Calculated properties

Experiment gives Si3N4 (phase not stated) a mean surface energy of 1.8 J/m² (powder, clean, not oxidised). When a (0001) slab of beta-Si₃N₄ (#176) (5.9 Å slab) is calculated with SevenNet-l3i5 (machine-learned potential), the surface energy is 2.6 J/m².
We ran PET-OMAD-S (machine-learned potential) on In3NPSb (P3m1) and found that its bulk modulus is 63 GPa.
We ran PBE+D3(BJ) on Li₃GaAl₂O₆ (#12) and found that its volume is 8 Å³ per atom.
We ran LDA on a (1 0 0) slab of Zr₄PtZn (#12) (21.4 Å slab) and found that its surface energy is 2.2 J/m².
As measured, CaC2 (I4/mmm) has a = 3.87, c = 6.37 Å (C11, CaC2 type, form stable below 480 C) and a density of 2.2 g/cm³ (tetragonal). We ran r2SCAN on tetragonal CaC₂ and found that its lattice constant a is 3.872 Å, its lattice constant c is 6.406 Å, its density is 2.216 g/cm³, its mean distance to the nearest neighbour is 1.695 Å and its shortest distance between two atoms is 1.254 Å.
When a (0 0 1) slab of BaSi (#63) (4.1 Å slab) is calculated with rSCAN, the work function is 2.3 eV.
When neutral As on the P site (site 1 of 3) in GaAl₃P₃As (#25) (supercell of 32 atoms) is calculated with PBEsol, the calculated gap between filled and empty levels is 1.316 eV.
We ran PBEsol on a (1 0 0) slab of Ga₃As₂Sb (#44) (6.2 Å slab) (remark: doubtful: the gap is so narrow that the bands may be crossed or inverted) and found that its calculated band gap is 0.1 eV.
When a (1 1 0) slab of TiVGe₄ (#22) (4.2 Å slab) is calculated with r2SCAN, the density of states within about 0.2 eV of the Fermi level is 0.424 states/eV per atom.
We ran PBE+D3 on Sb substituting for Se (site 2 of 2) in Zn₅S₂Se₂Te (#44) (sublattice concentration 1/6) (remark: doubtful: it includes the strain energy of another functional's geometry) and found that its substitution energy is 2.6 eV.
We ran PBEsol on Pt₂STe (#11) and found that its density of states within about 0.2 eV of the Fermi level is 0.461 states/eV per atom.
We ran PBE on a sheet of Fe2SSe (remark: doubtful) and found that its work function is 4.8 eV.